Calculated properties

| formula | symmetry | functional | result |
|---|---|---|---|
| triclinic BaAgCr2O8 | No. 2 | r2SCAN | elastic modulus c11 76.2 GPa; elastic modulus c12 39.1 GPa; elastic modulus c13 32.1 GPa; elastic modulus c22 56.3 GPa; elastic modulus c23 34.7 GPa; elastic modulus c33 126 GPa |
| orthorhombic Rb2ZrF6 | No. 63 | r2SCAN | Rb 4p electron count per atom (filled states) 6.0; Rb 4p-band center vs. VBM (occupied states) -6.91 eV; Zr 4d electron count per atom (filled states) 1.5; Zr 4d-band center vs. VBM (occupied states) -2.88 eV; F 2p electron count per atom (filled states) 5.6; F 2p-band center vs. VBM (occupied states) -1.57 eV |
| Ca8Pd3Ag2 | Cmmm | r2SCAN | Vzz at the Ag nucleus -2.89 ×10²¹ V/m²; η of the EFG at Ag 0.01 |
| CaPd4ZnGa2 | R-3m | r2SCAN | plasma frequency ωp 5.66 eV; rms electron group velocity at EF 7.54 ×10⁵ m/s; ρ0λ product 12.4 ×10⁻¹⁶ Ω m²; plasma frequency along the direction where it is lowest 4.49 eV; plasma frequency along the direction where it is highest 6.17 eV; ρλ product along the best axis 10.5 ×10⁻¹⁶ Ω m² |